DFT results

HfTaCo₆Be₂B₂ (space group P6/mmm) was studied in r2SCAN, where its bulk modulus equals 212 GPa.

V₄WGaC₄ (space group P6̄m2) was studied in r2SCAN, where its bulk modulus equals 260 GPa.

Within r²SCAN+rVV10, Ag₂SrO₂ (space group I4₁/amd) is found to have a bulk modulus of 80 GPa.

Gd2MgSi2 (space group P4/mbm) was studied in PBE, where its bulk modulus equals 73 GPa.

Within PBE, ZrTaRu₂ (space group Fm3̄m) (non-spin-polarized) is found to have a bulk modulus of 216 GPa.

Within r2SCAN, NaCrGe₂O₆ pyroxene is found to have a bulk modulus of 99 GPa.

TbAsO4 (space group I41/amd) was studied in PBE, where its bulk modulus equals 124 GPa.

LuAl (space group Pm-3m) was studied in r2SCAN, where its bulk modulus equals 73 GPa.

NiC₆I₂ (space group R3̄m) was studied in r²SCAN+rVV10, where its bulk modulus equals 70 GPa.

Within r2SCAN, YNb₄N₅ (space group R3̄m) is found to have a bulk modulus of 296 GPa.

Within r2SCAN, LaPdIn₄ (space group Cmcm) is found to have a bulk modulus of 71 GPa.

Within r2SCAN, MgPd₂Ag (space group I4/mmm) is found to have a bulk modulus of 123 GPa.

D022 HfGa₃ was studied in r2SCAN, where its bulk modulus equals 114 GPa.

Tl₃AgICl₃ (space group R3m) was studied in r²SCAN+rVV10, where its bulk modulus equals 24 GPa.

YIrBe (space group Pnma) was studied in r2SCAN, where its bulk modulus equals 113 GPa.

Within r2SCAN, Zn₂InAlO₅ (space group P6₃mc) is found to have a bulk modulus of 177 GPa.

Li₂CaGeO₄ (space group I4̄2m) was studied in r2SCAN, where its bulk modulus equals 93 GPa.

Within r2SCAN, Li₄HgNiO₄ (space group R3̄m) is found to have a bulk modulus of 63 GPa.

PrCrGe₃ (space group P6₃/mmc) was studied in PBE, where its bulk modulus equals 93 GPa.

Be3SiB2 (space group P-4m2) was studied in r2SCAN, where its bulk modulus equals 165 GPa.

GdInCl₆ (space group R3̄) was studied in r2SCAN, where its bulk modulus equals 23 GPa.

Within PBE, NaO (space group P6̄2m) is found to have a bulk modulus of 48 GPa.

Within r2SCAN, LiTa₂WAu₂ (space group C2/m) is found to have a bulk modulus of 152 GPa.

Within r²SCAN+rVV10, Cs₂K₂AuBi (space group Pmn2₁) is found to have a bulk modulus of 12 GPa.

Within r²SCAN+rVV10, NaNbN₂ (space group P6₃/mmc) is found to have a bulk modulus of 146 GPa.

Within r²SCAN+rVV10, Rb₄PdC₁₆Cl₆ (space group Cm) is found to have a bulk modulus of 58 GPa.

Y2Ni2Ga (space group Immm) was studied in r2SCAN, where its bulk modulus equals 99 GPa.

Within r2SCAN, ReBe20B2 (space group Fd-3m) is found to have a bulk modulus of 153 GPa.

Within r2SCAN, LaMg₂Si₂ (space group P4/mmm) is found to have a bulk modulus of 70 GPa.

Within r2SCAN, Y3Mn2N5 (space group Immm) is found to have a bulk modulus of 175 GPa.

HfTaC₂ (space group R3̄m) was studied in r2SCAN, where its bulk modulus equals 294 GPa.

Within r²SCAN+rVV10, KTiVO₅ (space group P2₁/c) is found to have a bulk modulus of 79 GPa.